Simulation summary

According to r2SCAN+rVV10, YSe$_{2}$F (No. 14) has a theoretical density of 5.53 g/cm3, an energy above the lowest-energy combination of other phases of 47 meV per atom and a cohesive energy E$_{c}$ of 5.05 eV/atom.

According to DFT-r2SCAN, ZnHfF$_{6}$ (No. 148) (ISPIN = 1) has a theoretical density of 5.13 g/cm3 and a cohesive energy E$_{c}$ of 5.15 eV/atom.

According to r2SCAN+rVV10, KMn$_{2}$AsTe (No. 107) has a theoretical density of 4.52 g/cm3, an energy above the lowest-energy combination of other phases of -4 meV per atom and a cohesive energy E$_{c}$ of 3.43 eV/atom.

At the r2SCAN+rVV10 level, HgAlSiSb$_{3}$ (No. 20) shows a theoretical density of 5.82 g/cm3, an energy above the lowest-energy combination of other phases of 93 meV per atom and a cohesive energy E$_{c}$ of 2.93 eV/atom.

According to r2SCAN+rVV10, In$_{2}$SbSe$_{5}$ (No. 6) has a theoretical density of 5.63 g/cm3, an energy above the lowest-energy combination of other phases of 26 meV per atom and an electronic density of states at the Fermi level N(E$_{F}$) of 0.06 per eV per atom.

According to r2SCAN+rVV10, Ti$_{2}$O$_{3}$(SO$_{4}$) (No. 12) has a theoretical density of 3.00 g/cm3, an energy above the lowest-energy combination of other phases of 112 meV per atom and a cohesive energy E$_{c}$ of 5.77 eV/atom.

At the DFT-r2SCAN level, ZnGa$_{2}$ZrN$_{4}$ (No. 156) (ISPIN = 1) shows a theoretical density of 6.34 g/cm3 and a cohesive energy E$_{c}$ of 4.83 eV/atom.

At the r2SCAN+U level, KCuNiF$_{6}$ (No. 216) shows a theoretical density of 3.93 g/cm3 and an energy above the lowest-energy combination of other phases of 7 meV per atom.

At the r2SCAN+U level, NiAlTaO$_{6}$ (No. 13) shows a theoretical density of 6.69 g/cm3 and an energy above the lowest-energy combination of other phases of 61 meV per atom.

At the DFT-r2SCAN level, Zr3Cu5 (Cmcm) shows a theoretical density of 7.70 g/cm3, an energy above the lowest-energy combination of other phases of 79 meV per atom, a cohesive energy E$_{c}$ of 4.67 eV/atom and an electronic density of states at the Fermi level N(E$_{F}$) of 0.89 per eV per atom.

According to DFT-r2SCAN, BaCdO$_{2}$ (No. 123) has a theoretical density of 6.65 g/cm3, an energy above the lowest-energy combination of other phases of 131 meV per atom, a cohesive energy E$_{c}$ of 4.12 eV/atom and an electronic density of states at the Fermi level N(E$_{F}$) of 0.09 per eV per atom.

According to r2SCAN+rVV10, ZnCO$_{3}$·5H$_{2}$O (No. 1) has a theoretical density of 2.19 g/cm3, an energy above the lowest-energy combination of other phases of 30 meV per atom and a cohesive energy E$_{c}$ of 3.95 eV/atom.

According to DFT-r2SCAN, hollandite KCr$_{4}$O$_{8}$ has a theoretical density of 4.47 g/cm3, an energy above the lowest-energy combination of other phases of -2 meV per atom, a cohesive energy E$_{c}$ of 5.16 eV/atom and an electronic density of states at the Fermi level N(E$_{F}$) of 0.24 per eV per atom.

According to r2SCAN+U+rVV10, CuCoO(AsO4) (Pnnm) has a theoretical density of 4.47 g/cm3 and an energy above the lowest-energy combination of other phases of 69 meV per atom.

At the DFT-r2SCAN level, CaMn3Pd2 (P6/mmm) shows a theoretical density of 6.26 g/cm3, an energy above the lowest-energy combination of other phases of 64 meV per atom, a cohesive energy E$_{c}$ of 3.68 eV/atom and an electronic density of states at the Fermi level N(E$_{F}$) of 0.54 per eV per atom.

At the DFT-r2SCAN level, Zn$_{2}$Ga$_{2}$O$_{5}$ (No. 4) shows a theoretical density of 6.03 g/cm3, an energy above the lowest-energy combination of other phases of 45 meV per atom and a cohesive energy E$_{c}$ of 4.42 eV/atom.

At the DFT-r2SCAN level, Zr7B8N3 (P-3m1) shows a theoretical density of 6.49 g/cm3, an energy above the lowest-energy combination of other phases of 25 meV per atom, a cohesive energy E$_{c}$ of 7.10 eV/atom and an electronic density of states at the Fermi level N(E$_{F}$) of 0.17 per eV per atom.

According to r2SCAN+rVV10, magnesium selenide (No. 216) has a theoretical density of 2.51 g/cm3, an energy above the lowest-energy combination of other phases of 186 meV per atom and a cohesive energy E$_{c}$ of 3.55 eV/atom. As measured, MgSe (phase not stated) has a cohesive energy of 662 kJ/mol (heats of formation). As measured, MgSe (rock salt, Fm-3m) has a density of 4.2 g/cm³.

According to DFT-r2SCAN, BaLaO2 (C2/m) has a theoretical density of 5.52 g/cm3, an energy above the lowest-energy combination of other phases of 170 meV per atom, a cohesive energy E$_{c}$ of 5.75 eV/atom and an electronic density of states at the Fermi level N(E$_{F}$) of 0.20 per eV per atom.

At the r2SCAN+rVV10 level, Ga$_{2}$TiS$_{5}$ (No. 11) shows a theoretical density of 3.49 g/cm3, an energy above the lowest-energy combination of other phases of 22 meV per atom, a cohesive energy E$_{c}$ of 4.35 eV/atom and an electronic density of states at the Fermi level N(E$_{F}$) of 0.05 per eV per atom.

At the r2SCAN+rVV10 level, Mn$_{3}$HTe$_{2}$Br (No. 17) shows a theoretical density of 4.98 g/cm3, an energy above the lowest-energy combination of other phases of 94 meV per atom and a cohesive energy E$_{c}$ of 3.25 eV/atom.

At the DFT-r2SCAN level, Ca$_{5}$Hf$_{3}$Ge$_{6}$SiTeO$_{28}$ (No. 6) shows a theoretical density of 6.24 g/cm3, an energy above the lowest-energy combination of other phases of 39 meV per atom and a cohesive energy E$_{c}$ of 5.79 eV/atom.

According to r2SCAN+U, Sr$_{2}$FeCrO$_{5}$ (No. 187) has a theoretical density of 4.47 g/cm3.

At the DFT-r2SCAN level, HfZr3C2 (Cmmm) shows a theoretical density of 7.67 g/cm3, an energy above the lowest-energy combination of other phases of 40 meV per atom, a cohesive energy E$_{c}$ of 7.16 eV/atom and an electronic density of states at the Fermi level N(E$_{F}$) of 0.35 per eV per atom.

According to r2SCAN+U, Mg$_{3}$Fe$_{9}$O$_{16}$ (No. 1) has a theoretical density of 4.63 g/cm3 and an energy above the lowest-energy combination of other phases of 13 meV per atom.

According to DFT-r2SCAN, Li4InO2 (P-3m1) has a theoretical density of 3.89 g/cm3, an energy above the lowest-energy combination of other phases of 12 meV per atom, a cohesive energy E$_{c}$ of 3.74 eV/atom and an electronic density of states at the Fermi level N(E$_{F}$) of 0.06 per eV per atom.

At the DFT-r2SCAN level, ScMg$_{2}$Si$_{2}$ (No. 14) shows a theoretical density of 2.53 g/cm3, an energy above the lowest-energy combination of other phases of 107 meV per atom, a cohesive energy E$_{c}$ of 3.72 eV/atom and an electronic density of states at the Fermi level N(E$_{F}$) of 0.30 per eV per atom.

At the r2SCAN+rVV10 level, TiSn$_{3}$Sb$_{5}$ (No. 83) shows a theoretical density of 7.01 g/cm3, an energy above the lowest-energy combination of other phases of 72 meV per atom, a cohesive energy E$_{c}$ of 3.34 eV/atom and an electronic density of states at the Fermi level N(E$_{F}$) of 0.51 per eV per atom.

At the r2SCAN+rVV10 level, Mg$_{2}$NiSn (No. 216) shows a theoretical density of 5.49 g/cm3, a cohesive energy E$_{c}$ of 3.04 eV/atom and an electronic density of states at the Fermi level N(E$_{F}$) of 0.331 per eV per atom.

According to r2SCAN+U+rVV10, VSeF2 (P1) has a theoretical density of 4.26 g/cm3, an energy above the lowest-energy combination of other phases of 69 meV per atom and an electronic density of states at the Fermi level N(E$_{F}$) of 0.05 per eV per atom.

According to DFT-r2SCAN, calcite-type scandium borate has a theoretical density of 3.44 g/cm3, an energy above the lowest-energy combination of other phases of -18 meV per atom and a cohesive energy E$_{c}$ of 7.02 eV/atom. When it is measured, the density is 3.45 g/cm³ (calcite type).

At the r2SCAN+U level, SrNiO(BO3) (Pnma) shows a theoretical density of 4.66 g/cm3 and an energy above the lowest-energy combination of other phases of 19 meV per atom.